CrV2WN4 (P-6m2) / DFT (r2SCAN) / unit-cell parameter a: 2.775 angstrom / unit-cell edge length c: 10.67 angstrom / volumetric mass density: 9.185 g/cm3 / mean nearest-neighbour distance: 2.074 angstrom / d_min(V–first shell): 2.049 angstrom / longest V bond length in the first coordination shell: 2.105 angstrom
tetragonal Mn4WTa5 (P4/mmm), under 3 GPa / DFT (r2SCAN) / unit-cell parameter a: 3.069 angstrom / unit-cell edge length c: 15.45 angstrom / volumetric mass density: 14.94 g/cm3 / mean nearest-neighbour distance: 2.654 angstrom
rhombohedral SrB2PbO6 (R-3) / hybrid DFT (HSE06) / unit-cell parameter a: 5.024 angstrom / unit-cell edge length c: 17.31 angstrom / volumetric mass density: 5.431 g/cm3 / mean nearest-neighbour distance: 1.570 angstrom / d_min(O–first shell): 1.376 angstrom / longest O bond length in the first coordination shell: 1.376 angstrom
orthorhombic InScAu2S4 (P222_1) / DFT (PBEsol) / unit-cell parameter a: 5.982 angstrom / lattice constant b: 11.39 angstrom / unit-cell edge length c: 5.362 angstrom / volumetric mass density: 6.201 g/cm3 / mean nearest-neighbour distance: 2.388 angstrom
rhombohedral Al4AuCaGe2 (R-3m) / DFT (r2SCAN) / unit-cell parameter a: 4.180 angstrom / unit-cell edge length c: 32.10 angstrom / volumetric mass density: 5.027 g/cm3 / mean nearest-neighbour distance: 2.628 angstrom
rhombohedral Ga3Rh4Sc (R-3m) / DFT (r2SCAN) / unit-cell parameter a: 4.322 angstrom / unit-cell edge length c: 20.99 angstrom / volumetric mass density: 9.769 g/cm3 / mean nearest-neighbour distance: 2.580 angstrom
orthorhombic Pb4PdPtBa2 (Amm2) / DFT (r2SCAN) / unit-cell parameter a: 8.018 angstrom / lattice constant b: 4.642 angstrom / unit-cell edge length c: 12.43 angstrom / volumetric mass density: 10.08 g/cm3 / mean nearest-neighbour distance: 3.022 angstrom
SrFe2Se6 (P-31m), at 0.5 GPa / DFT (PBEsol) (remark: doubtful: the cell's symmetry or starting geometry may have kept it from a lower structure) / unit-cell parameter a: 6.484 angstrom / unit-cell edge length c: 5.518 angstrom / volumetric mass density: 5.564 g/cm3 / mean nearest-neighbour distance: 2.433 angstrom / d_min(Fe–first shell): 2.346 angstrom / longest Fe bond length in the first coordination shell: 2.346 angstrom
Na2CaHfTe4 (P2/m), -1% biaxial strain in the (010) plane / hybrid DFT (HSE06) / unit-cell parameter a: 7.536 angstrom / lattice constant b: 4.327 angstrom / unit-cell edge length c: 7.781 angstrom / volumetric mass density: 5.327 g/cm3 / mean nearest-neighbour distance: 3.008 angstrom / d_min(Hf–first shell): 2.881 angstrom
rhombohedral Ni3CoGeSi3 (R3), +1.5% biaxial strain parallel to (0001) / DFT (r2SCAN) / unit-cell parameter a: 6.433 angstrom / unit-cell edge length c: 7.671 angstrom / volumetric mass density: 7.100 g/cm3 / mean nearest-neighbour distance: 2.348 angstrom / d_min(Ni–first shell): 2.352 angstrom / longest Ni bond length in the first coordination shell: 2.820 angstrom
orthorhombic Ga2In3P2As3 (Imm2), -3.6% biaxial strain parallel to (010) / hybrid DFT (HSE06) / unit-cell parameter a: 3.973 angstrom / lattice constant b: 4.248 angstrom / unit-cell edge length c: 28.31 angstrom / volumetric mass density: 5.355 g/cm3 / mean nearest-neighbour distance: 2.465 angstrom / d_min(P–first shell): 2.364 angstrom
tetragonal Ni2Co2Fe3Mn3 (P4mm), -2.25% biaxial strain parallel to (001) / DFT (PBEsol) (remark: doubtful) / unit-cell parameter a: 2.380 angstrom / unit-cell edge length c: 17.89 angstrom / volumetric mass density: 9.297 g/cm3 / mean nearest-neighbour distance: 2.380 angstrom / d_min(Ni–first shell): 2.380 angstrom / longest Ni bond length in the first coordination shell: 2.499 angstrom
Ti3MoCo2Si3 (Amm2), +1% biaxial strain in the (001) plane / DFT (r2SCAN) / unit-cell parameter a: 3.481 angstrom / lattice constant b: 10.87 angstrom / unit-cell edge length c: 6.494 angstrom / volumetric mass density: 5.968 g/cm3 / mean nearest-neighbour distance: 2.422 angstrom / d_min(Co–first shell): 2.295 angstrom
cubic Ag (Im-3m) / DFT (r2SCAN) / unit-cell parameter a: 3.268 angstrom / volumetric mass density: 10.27 g/cm3 / mean nearest-neighbour distance: 2.830 angstrom / d_min(Ag–first shell): 2.830 angstrom / longest Ag bond length in the first coordination shell: 2.830 angstrom; vs experiment: Ag (Fm-3m): density 10490 kg/m³, or 10.49 g/cm³ (>99% pure)
Mn3Pd4In (I4/mmm) / DFT (PBEsol) (remark: not the ground state) / unit-cell parameter a: 4.119 angstrom / unit-cell edge length c: 14.14 angstrom / volumetric mass density: 9.764 g/cm3 / mean nearest-neighbour distance: 2.687 angstrom
PtAlO4 (I41md) / DFT (r2SCAN) / unit-cell parameter a: 6.289 angstrom / unit-cell edge length c: 5.992 angstrom / volumetric mass density: 8.019 g/cm3 / mean nearest-neighbour distance: 1.897 angstrom